Simulation summary

crystal; method; remark; conduction offset (film less substrate) [eV]
BiI3 (01-12) [R-3] grown on CdSe (10-10) [P63mc]; r2SCAN+rVV10 with HSE06 band edges; this method missed its lab check; 0.03
R-3 ZnGeO3(0001) on Fm-3m PbS(111); r2SCAN+rVV10 with HSE06 band edges; -; 0.94
BiInO3 (010) [Pna21] grown on PbZrO3 (100) [Pbam]; r2SCAN+rVV10 with HSE06 band edges; -; -0.96
YSF (10-10) [P63/mmc] grown on BiOI (001) [P4/nmm]; r2SCAN+rVV10 with HSE06 band edges; this method missed its lab check; 1.39
PbSe (111) [Fm-3m] grown on La2O3 (0001) [P-3m1]; r2SCAN+rVV10 with HSE06 band edges; this method missed its lab check; -2.54
Bi2Sn2O7 (110) [Fd-3m] grown on PbS (110) [Fm-3m]; r2SCAN+rVV10 with HSE06 band edges; this method missed its lab check; -0.02
RbSmS2 (10-14) [R-3m] grown on BiNbO4 (100) [Pnna]; r2SCAN+rVV10 with HSE06 band edges; "4f levels left out; this method missed its lab check"; 0.68
PbTiO3 (100) [Pm-3m] grown on Bi2GeO5 (100) [Cmc21]; r2SCAN+rVV10 with HSE06 band edges; this method missed its lab check; 0.60
SiGe (110) [F-43m] grown on CuAlSe2 (110) [I-42d]; HSE06 hybrid DFT; not checked against measurements; -0.21
R-3m Ge4As2Te7(0001) on R-3c AlF3(01-12); r2SCAN+rVV10 with HSE06 band edges; this method missed its lab check; -1.71
Pm-3m PbTiO3(100) on Fm-3m PbS(100); r2SCAN+rVV10 with HSE06 band edges; -; 0.71
CsPbBr3 (010) [Pnma] grown on Al2O3 (100) [C2/m]; r2SCAN+rVV10 with HSE06 band edges; this method missed its lab check; -2.46